With B3LYP-D4/C-PCM with no outer waters, we obtain for the [Au(CH₄N₂S)(H₂O)]⁺ cation in water (linear, singlet, ligand bound by 1 S; ligand, in any protonation state: thiourea) a highest vibrational wavenumber in the harmonic approximation of 3787 1/cm.

Calculations on the [TiCl₃(H₂O)₃]⁺ cation in water (octahedral coordination, spin singlet) with B3LYP-D4/C-PCM with no outer waters yield a highest vibrational wavenumber in the harmonic approximation of 3794 1/cm.

Calculations on the [Cd(C₂H₃O₂)(H₂O)₆]⁺ cation in water (pentagonal bipyramidal, singlet, ligand bound by 1 carboxyl O; ligand, in any protonation state: acetate) with B3LYP-D4/C-PCM with no outer waters yield a highest vibrational wavenumber in the harmonic approximation of 3838 1/cm.

Calculations on the [MoF(OH)(H₂O)₄]⁺ cation in water (octahedral quartet, three unpaired electrons) with B3LYP-D4/C-PCM with no outer waters yield a highest vibrational wavenumber in the harmonic approximation of 3809 1/cm.

With B3LYP-D4/C-PCM with no outer waters, we obtain for aqueous [Cd(C2H4O7P2)(H2O)4]²⁻ (distorted octahedral, singlet, ligand bound by 2 phosphoryl O, protonated at alcohol O; ligand, in any protonation state: 1-hydroxyethane-1,1-diphosphonate) a highest vibrational wavenumber in the harmonic approximation of 3825 1/cm.

With B3LYP-D4/C-PCM with no outer waters, we obtain for aqueous [Fe(C10H12N2O8)(H2O)]⁻ (pentagonal bipyramidal, sextet, ligand bound by 2 amine N and 4 carboxyl O; ligand, in any protonation state: ethylenediaminetetraacetate) (remark: a ligand is largely a radical, so the oxidation state is only formal) a highest vibrational wavenumber in the harmonic approximation of 3840 1/cm.

With B3LYP-D4/C-PCM with no outer waters, we obtain for [VO₂(C₂H₃O₂)(OH)]− in water (tetrahedral, singlet, ligand bound by 1 carboxyl O; ligand, in any protonation state: acetate) a highest vibrational wavenumber in the harmonic approximation of 3771 1/cm.

With B3LYP-D4/C-PCM with no outer waters, we obtain for [Cu(NO₃)(OH)]− in water (linear, singlet, ligand bound by 1 O; ligand, in any protonation state: nitrate) a highest vibrational wavenumber in the harmonic approximation of 3797 1/cm.